Computed values

| formula | space group | case | experimental value | theory | result |
|---|---|---|---|---|---|
| monoclinic Ti10NbV17S48 | C2/m | - | - | r²SCAN | density 3.53 g/cm3; E_coh 4.92 eV/atom; total DOS at the Fermi energy 0.293 per eV per atom |
| hexagonal Re7CN2 | P63/mmc | - | - | r²SCAN | density 18.93 g/cm3; formation energy with respect to competing phases 24 meV atom⁻¹; E_coh 7.07 eV/atom; total DOS at the Fermi energy 0.27 per eV per atom |
| hexagonal GaAl2BC3 | P63/mmc | - | - | r2SCAN+rVV10 | density 3.50 g/cm3; formation energy with respect to competing phases 117 meV atom⁻¹; E_coh 5.75 eV/atom |
| monoclinic tantalum trisulfide (TaS3) | P21/m | - | TaS3 (phase not stated): density = 5.959 g/cm³ (x-ray) | r2SCAN+rVV10 | density 5.78 g/cm3; formation energy with respect to competing phases 142 meV atom⁻¹; E_coh 5.22 eV/atom |
| tetragonal Zn26PdO27 | I4/mmm | - | - | r2SCANh | density 7.07 g/cm3; formation energy with respect to competing phases 125 meV atom⁻¹ |
| monoclinic La2CoScO6 | P21/c | - | - | r²SCAN | density 6.61 g/cm3; formation energy with respect to competing phases -3 meV atom⁻¹; E_coh 6.57 eV/atom |
| orthorhombic gadolinium chromite (GdCrO3) | Pnma | - | density = 7.662 g/cm³ (perovskite, from unit-cell volume) | BEEF-vdW | density 7.40 g/cm3 |
| CdIn6SnTe8Se4 | P1 | - | - | r2SCAN+rVV10 | density 5.56 g/cm3; formation energy with respect to competing phases 52 meV atom⁻¹; E_coh 3.01 eV/atom |
| trigonal CdP2O6N2H6 | P-3 | - | - | r2SCAN+D4 | density 3.23 g/cm3; formation energy with respect to competing phases 25 meV atom⁻¹ |
| orthorhombic SrNb6O16 | Amm2 | - | - | r2SCAN+rVV10 | density 5.08 g/cm3; formation energy with respect to competing phases 22 meV atom⁻¹; E_coh 6.84 eV/atom |
| WMoO6 | Pnma | - | - | r2SCAN+U | density 5.53 g/cm3; formation energy with respect to competing phases 33 meV atom⁻¹ |
| Pt2Sn12Ta5Se22 | P1 | no spin | - | r2SCAN+rVV10 | density 7.40 g/cm3; E_coh 4.36 eV/atom; total DOS at the Fermi energy 0.251 per eV per atom |
| Mg3Ni2Sn | Fd-3m | - | - | r2SCAN+rVV10 | density 5.09 g/cm3; formation energy with respect to competing phases -14 meV atom⁻¹; E_coh 3.34 eV/atom; total DOS at the Fermi energy 0.48 per eV per atom |
| tetragonal vanadium dioxide chloride (VO2Cl) | P4/n | - | VO2Cl (phase not stated): density = 2.29 g/cm³ (293 K, pycnometry) | r2SCAN+rVV10 | density 2.82 g/cm3; formation energy with respect to competing phases 43 meV atom⁻¹; E_coh 5.11 eV/atom |
| Mg3Si4O10(O2) | P-1 | - | - | r2SCAN+rVV10 | density 2.77 g/cm3; formation energy with respect to competing phases 110 meV atom⁻¹; E_coh 5.94 eV/atom |
| KCoO2 | P63/mmc | - | KCoO2 (tetragonal, P4/nmm): density = 3.65 g/cm³ (powder, directly measured, not X-ray density) | r²SCAN | density 4.92 g/cm3; formation energy with respect to competing phases 60 meV atom⁻¹; E_coh 4.23 eV/atom |